| Crystal | Symmetry | Theory | Remark | Energy relative to the P63/mmc structure [meV/atom] |
|---|---|---|---|---|
| w-BN | P6_3mc | DFT (LDA) | doubtful: it includes the strain energy of another functional's geometry | -48.00 |